Computed values

r2SCAN+rVV10 predicts that a C atom (in C6H16NSi; bonded to 3 H and C; one of 4 alike) of reacted SiH3(NiPr2) (split into C6H16NSi (on Hf and O) and H (on Hf)) on clean monoclinic HfO₂(001) surface (coverage 0.95 per nm²) (remark: the surface is metastable, as it has a lower form; other products may be lower) has a bond length d(C-H) of 1.09 Å, an internuclear distance of the carbon-carbon bond of 1.53 Å and a height above the topmost non-hydrogen atom of the adsorbate-free surface of 4.2 Å. r2SCAN+rVV10 gives a C atom (bonded to 2 H, N and C) of intact adsorbed EtNH2 on a-Al₂O₃ functionalized with OH at 7.2 groups/nm² (coverage 0.90 per nm²) (remark: one small patch, and a learned potential made the glass; the surface is metastable, as it has a lower form) a bond length d(C-H) of 1.09 Å, a bond length d(C-N) of 1.49 Å, an internuclear distance of the carbon-carbon bond of 1.52 Å and a height above the topmost non-hydrogen atom of the adsorbate-free surface of 0.6 Å. r2SCAN+rVV10 gives a C atom (bonded to H, 2 C and Hf; one of 10 alike) of intact adsorbed HfCp2Me2 on dehydrated amorphous SiO₂ with strained, exposed Si sites and 1.4 free OH/nm² (coverage 0.69 per nm²) (remark: one small patch, and a learned potential made the glass; the surface is metastable, as it has a lower form; partly dissociated, with a bond stretched by over 18%; at best metastable, as a reacted form is lower) a bond length d(C-H) of 1.08 Å, an internuclear distance of the carbon-carbon bond of 1.42 Å, a bond length d(C-Hf) of 2.44 Å and a height above the topmost non-hydrogen atom of the adsorbate-free surface of 3.1 Å. r2SCAN+rVV10 gives a C atom (in C8H21N2Si; bonded to 3 H and C; one of 4 alike) of reacted SiH2(NEt2)2 (split into C8H21N2Si (on O) and H (on Mo)) on Mo(110), with half a layer of O in threefold hollows (2×1) (coverage 0.55 per nm²) (remark: other products may be lower) a bond length d(C-H) of 1.09 Å, an internuclear distance of the carbon-carbon bond of 1.52 Å and a height above the topmost non-hydrogen atom of the adsorbate-free surface of 4.6 Å. r2SCAN+rVV10 predicts that a C atom (in C2H5Zn; bonded to 2 H, C and Zn) of the adsorbed product of the step O-H* + ZnEt2 → O-ZnEt* + C2H6 on β-Si₃N₄(0001) (6.0 OH/nm², 6.0 NH/nm²) (coverage 0.67 per nm²) (remark: the surface is metastable, as it has a lower form; the product may have lower forms) has a bond length d(C-H) of 1.09 Å, an internuclear distance of the carbon-carbon bond of 1.53 Å, a bond length d(C-Zn) of 1.90 Å and a height above the topmost non-hydrogen atom of the adsorbate-free surface of 2.7 Å.